r2SCAN ΔSCF on r2SCAN+rVV10 geometries run on hydroxylated (-111) face of monoclinic-phase ZrO2 bearing 4.5 bridging OH groups per square nanometer, surface Zr atom (bonded to 6 O and H; 1.3 Å below the adsorbate-free surface's top heavy atom) beside intact adsorbed SiH2Cl2, surface coverage 0.75 nm⁻² (remark: its lab check passed, but had no case like this; at best metastable, as a reacted form is lower; a bond of the surface opens; less sure for a transition metal in a compound) finished: core-level Zr 3d5/2 binding-energy shift (relative to the substrate's own line) = 0.25 eV, initial-state part of the Zr 3d5/2 shift (relative to the substrate's own line) = 0.26 eV, final-state (screening) part of the Zr 3d5/2 shift (relative to the substrate's own line) = -0.01 eV